First-principles data

rhombohedral HoOF was studied in r2SCAN, where its distance to the next valence band equals 0.40 eV.
Nb2VSi2 [#127] was studied in r2SCAN, where its states at the Fermi level per eV per atom of its element (Nb 4d) equals 0.43, its states at the Fermi level per eV per atom of its element (V 3d) equals 0.95 and its states at the Fermi level per eV per atom of its element (Si 3p) equals 0.046.
Within r2SCAN, Mn3NiPt12 [#123] is found to have a mean Bader basin volume (Mn) of 9.5 Å³, a mean Bader basin volume (Ni) of 10.0 Å³ and a mean Bader basin volume (Pt) of 16.5 Å³.
NbTe4Br [#15] was studied in r²SCAN+rVV10, where its energy above hull equals 18 meV/atom, its cohesive energy equals 3.49 eV/atom, its density equals 6.17 g/cm³ and its formation energy with spin-orbit coupling equals -0.443 eV/atom.
Within r2SCAN, LiPuO4 [#14] is found to have a nearest neighbours (Pu–O) of 1.81 Å and a nearest neighbours (Li–O) of 2.01 Å.
Hf6CoIn2 [#189] was studied in r2SCAN, where its energy of formation equals -0.25 eV/atom.
Within r2SCAN, GdNiP [#194] is found to have a plasma frequency of 3.37 eV, a rms Fermi velocity of 4.56 ×10⁵ m/s, a resistivity times mean free path of 20.8 ×10⁻¹⁶ Ω m², a lowest plasma frequency of 2.16 eV, a highest plasma frequency of 3.83 eV and a resistivity times mean free path along best axis of 16.8 ×10⁻¹⁶ Ω m².
Ti2NH [#156] was studied in r2SCAN, where its reflectance (450 nm) equals 53 %, its reflectance (550 nm) equals 55 %, its reflectance (633 nm) equals 58 % and its reflectance (650 nm) equals 58 %.
Within r2SCAN, ordered YSb0.2P0.8 [#166] is found to have a calculated band gap with spin-orbit coupling of 0.00 eV.
Within r²SCAN+rVV10, BaAsSe3 [#33] is found to have a mean Bader basin volume (Ba) of 27.2 Å³, a mean Bader basin volume (As) of 19.6 Å³ and a mean Bader basin volume (Se) of 33.6 Å³.
Within r²SCAN+U, MnHP2O7 [#14] is found to have a nearest neighbours (H–O) of 1.01 Å, a nearest neighbours (P–O) of 1.51 Å and a nearest neighbours (Mn–O) of 1.89 Å.
Within r²SCAN+rVV10, BiHfTe [#166] is found to have a width of hyperbolic range of 0.10 eV and a mean interband ε2 from 800 to 2500 nm of 21.
Within r²SCAN+rVV10, LaBi3Te6 [#11] is found to have an energy of formation of -0.65 eV/atom.
La2Ni3AuSn4 [P-4m2] was studied in r2SCAN, where its absorption of a small sphere in water (400 to 700 nm) equals 18 μm²/μm³ and its absorption of a small sphere in water (700 to 1350 nm) equals 7.8 μm²/μm³.
Within r2SCAN, BaPd4In6 [#187] is found to have a colour CIELAB (L*) of 85, a colour CIELAB (a*) of 0.00, a colour CIELAB (b*) of 12 and a colour CIELAB (C*) of 12.
Within r²SCAN+U, HoFeTeO6 [#163] is found to have a mean electron mass of 22.00 m_e.